Simulation summary

Ge(111) with a single hydrogen atom chemisorbed on each first-layer germanium atom, etch step (*Ge)SiH(OH)2 + HF(g) → *GeH + SiHF(OH)2(g) (HF breaking the last Si-Ge back bond), 1.25 nm² slab model | r2SCAN+rVV10 | Si-F distance at the transition state (a bond that the reaction forms): 2.08 Å | Ge-H distance at the transition state (a bond that the reaction forms): 1.78 Å | fluorine–hydrogen separation in the transition state for the bond that breaks: 1.25 Å | silicon–germanium separation in the transition state for the bond that breaks: 2.75 Å | lower bound on the wavenumber of the unstable (imaginary) mode at the TS: 853 1/cm
clean (110) facet of GaSb, etch step *Ga + *SbH2 + HCl(g) → *Ga-Cl + SbH3(g) (HCl turning SbH2 into SbH3; once the site has reacted with 2 HCl), 1.58 nm² slab model | r2SCAN+rVV10 (remark: not checked against measurements; a higher saddle may lie on the way; the saddle covers only a later part of the step; the saddle covers only part of the step) | reverse activation barrier with respect to the adsorbed final state: 0.16 eV
alpha-alumina, Zr_Al–Si_Al, charge +1, spin 1/2, about C1 symmetry, nucleus: Zr with 6 O at 1.99 to 2.19 Å, part of the defect and with the most spin | r2SCAN on HSE06 geometries (remark: not checked against measurements; this charge is never the stable one) | ⁹¹Zr nuclear quadrupole coupling constant (NQCC): -45.6 MHz
4H-silicon carbide (P6_3mc, hexagonal), N_i–S_C, 4H polytype, charge +1, C1 symmetry, local vibrational mode: the 2nd highest of 2 found about its light atoms | PBEsol at r2SCAN's lattice (remark: may lie within the host's longitudinal optical band) | ν_harm: 965 1/cm